Calculated properties

At the MACE-MPA-0+D3(BJ) (machine-learned potential) level, rhombohedral BiPSTe$_{2}$ (R3m, rhombohedral) shows a wavenumber of the lowest-lying optical phonon at the Brillouin zone centre (negative if imaginary) of -51.72 cm-1.
At the PET-OMat-S (machine-learned potential) level, orthorhombic TiIrSi$_{2}$ (Pmmm, orthorhombic) shows a G$_{H}$ of 33.54 GPa, a Young's modulus (Voigt–Reuss–Hill average) of 94.61 GPa, a ν (Hill average) of 0.410, a longitudinal acoustic velocity (polycrystalline average) of 4.989 km s⁻¹, a v$_{t}$ (polycrystal) of 1.945 km s⁻¹ and a θ$_{D}$ from elastic constants of 273.2 K.